Crystal; Space group; Method; Refractive index at 589 nm for light polarized along a; Refractive index along the b axis at 589 nm; Refractive index nc at 589 nm
orthorhombic Ag3Cl2F; Cmc2_1; r²SCAN shifted to the HSE06 gap; 2.08; 2.07; 2.08